First-principles data

Crystal, Symmetry, System, Theory, Remark, Result, experiment
BiGd₃O₃, "C2/m, no. 12", -, r2SCAN, without scattering by spins, "r2SCAN-BTE κ_l ∥ a at 300 K 2.20 W/(m·K); BTE-calculated b-direction phonon thermal conductivity κ_ph at 300 K in r2SCAN 3.54 W/(m·K); c-axis lattice thermal conductivity at 300 K from the Boltzmann transport equation with r2SCAN 1.91 W/(m·K); directionally averaged lattice thermal conductivity κ_l at 300 K for a monoisotopic composition (Peierls–Boltzmann equation, r2SCAN) 2.50 W/(m·K); phonon thermal conductivity κ_ph in the direction where it is highest, from the Boltzmann equation with r2SCAN at 300 K 3.54 W/(m·K)", -
GaAl5, P63/mmc, -, r2SCAN, -, volume per atom 16.1 Å^3/atom, -
HfZnN₂, "P3m1, no. 156", (011̄1) surface, r2SCAN, -, surface energy per unit area 1.47 J/m^2, -
Rb2CdZn2Sn2Sb6, I-42m, -, r2SCAN, -, theoretical E_gap 0.66 eV, -
lanthanum tritelluride (LaTe₃), "Cmcm, no. 63", -, "r2SCAN, from the optical spectrum", -, "ω_p,intra 5.71 eV", -
HgCdSn2P4, I-4, "temperature: 300, mass of: Hg, mass: 112.4", "Boltzmann equation in r2SCAN+rVV10, with Hg's mass set to 112.4", -, "coherence fraction κ_C/(κ_P + κ_C) at 300 K from r2SCAN BTE calculations with one element's mass modified 1.06 %; r2SCAN BTE 4ph share of heat-carrying phonon scattering at T = 300 K with mass substitution on one element 24.7 %; mean free path Λ_50 at which the normalized cumulative κ_lat reaches 0.5 (r²SCAN BTE, one element's mass modified, T = 300 K) 161.8 nm; lattice thermal conductivity along the a axis at 300 K from the Boltzmann transport equation in r2SCAN with the atomic mass of one element changed 6.79 W/(m·K); phonon thermal conductivity along the b axis at T = 300 K from r²SCAN Boltzmann transport calculations with the mass of one atomic species modified 6.79 W/(m·K); κ_L along c at 300 K (r2SCAN BTE, mass of one atomic species changed) 6.73 W/(m·K)", -
nitrosonium hexafluorophosphate ((NO)(PF₆)), "Pc, no. 7", -, the Bethe-Salpeter equation for an X-ray absorption spectrum (on r2SCAN's bands), -, BSE absorption cross-section at the first O K-edge peak 10.19 Mb, -
WO3, P31m, no spin, r2SCAN, -, theoretical smallest valence-to-conduction band separation at the same k-point 3.35 eV, "WO3 (P21/c): smallest direct gap 3.5 eV (direct optical gap, photoelectrochemical)"